Simulation summary

At the RPBE on rescaled rev-vdW-DF2 geometries level, inward diffusion of N at the Ni/Si-terminated NiSi(010) surface (axes b < a < c, the most weakly bound atom of an adsorbed layer of 5.2 N atoms/nm² (3 per cell), with the others left on the surface, from its most stable site on the surface to that up to 2.15 Å deep) (remark: not checked against measurements) shows an overall activation barrier Ea (not ZPE-corrected) of 2.38 eV.
According to RPBE//rev-vdW-DF2, NH2 adsorbed on Mo(110) precovered with 1.1 PhMe per nm² (cell cross-section 1.75 nm^2) (remark: the same calculation in rev-vdW-DF2 missed its lab check on clean surfaces; the clean surface's cell may differ in width) has a change in adsorption energy relative to the clean surface (positive = weaker binding) of 0.08 eV.
According to PBEsol on HSE06 geometries, the Ti–vacancy complex (TiMg–VO) in magnesium monoxide (charge 0, spin 1, about C4v symmetry, nucleus: Mg with 5 O at 2.09 to 2.12 Å, 2.9 Å from the atom with the most spin, mean of 4 alike) has a magnesium-25 quadrupole coupling constant eQV_zz/h of -1.14 MHz and a ∫(ρ↑ − ρ↓) dV over the atom's Voronoi cell of 0.051 electrons.
At the HSE06 ΔSCF on r2SCAN+rVV10 geometries level, a W atom (in F5W; bonded to 5 F, and to N and O of the surface) of reacted WF6 (split into F5H2NW (with NH2 from the slab, on Hf and O) and F (on Hf)) on aminated monoclinic HfO2(001), with 3.8 bridging NH2 and 3.8 bridging OH per nm² (coverage 0.95 per nm²) (remark: its lab check passed, but had no case like this; the surface is metastable, as it has a lower form; its calibration, in a metal, may not carry over; other products may be lower; less sure, as electrons probably drifted into a level that the hole pulls down; functionals disagree widely; less sure for a transition metal in a compound) shows a W 4f7/2 BE (vs. E_vac of the adsorbate-free surface, one-point calibration to experiment) of 41.83 eV.